DFT results

| Compound | System | Theory | Remark | Transition-state energy relative to that on the clean surface, both referenced to the gas phase [eV] |
|---|---|---|---|---|
| elementary step *NH3 → *NH2 + *H on Rh(111) in the presence of 1.9 adsorbed MeCp per nm² | surface cell area 1.57 nm² | optB88-vdW//rev-vdW-DF2 | the same calculation in rev-vdW-DF2 missed its lab check on clean surfaces' barriers; the clean surface's cell may differ in width | 0.14 |
| reaction Ir(cod)(Cp)* → Ir(cyclo[CCHCHCHCH])(cod)* + H* on Ir(211) precovered with 5.5 H per nm² | 1.82 nm² cell, cod: 1,5-cyclooctadiene | optB88-vdW//rev-vdW-DF2 | the same calculation in rev-vdW-DF2 missed its lab check on clean surfaces' barriers; the barrier may be far too high, as the path may not begin at the reactant's lowest pose; the clean surface's value is doubtful | 1.00 |
| reaction Ru(C2H5)Cp(CO)2* → Ru(C2H5)(CO)2* + (Cp)* on Ru(0001) precovered with 5.0 O per nm² | surface cell area 1.59 nm² | RPBE//rev-vdW-DF2 | the barrier may be too high, as the path starts above the reactants' lowest state; DFT didn't follow the whole path; the clean surface's value is doubtful | 1.14 |
| the reaction SiH2Cl2* → SiHCl2* + H* on Si-terminated Mo3Si(110) precovered with 14.8 F per nm² | 1.35 nm² cell | RPBE//rev-vdW-DF2 | the layer has a lower arrangement that the search missed; the surface itself rearranges; counts from the reactant's rearranged layer; may include a further rebuilding of the surface; it binds differently on the clean surface | 3.15 |
| the reaction MoCp(CO)2(NO)* → MoCp(CO)2* + NO* on Mo(321) precovered with 1.8 (Cp) per nm² | 1.67 nm² cell | r2SCAN+rVV10//rev-vdW-DF2 | the same calculation in rev-vdW-DF2 missed its lab check on clean surfaces' barriers; the saddle has no imaginary mode on a rigid slab; the clean surface's value is doubtful | 1.09 |
| reaction Co(EtCp)2* → Co(cyclo[C(CHCH3)CHCHCHCH])(EtCp)* + H* on Si-terminated CoSi2(111) precovered with 6.1 Co per nm² | surface cell area 1.49 nm² | RPBE//rev-vdW-DF2 | it binds differently on the clean surface | -0.64 |
| the reaction Co(acac)3* → Co(CH3C(O)CHC(CH2)O)(acac)2* + H* on Co/Si-terminated CoSi(100) precovered with 10.2 H per nm² | 1.56 nm² cell, acac: acetylacetonate | rev-vdW-DF2 | this method missed its lab check on clean surfaces' barriers; it binds differently on the clean surface | 1.82 |